[PET-MAD-S 1.6+D3(BJ) (machine-learned potential)] InGaSTe [P-3m1], -1% biaxial strain in the (0001) plane: mean atomic volume = 27.6 Å^3/atom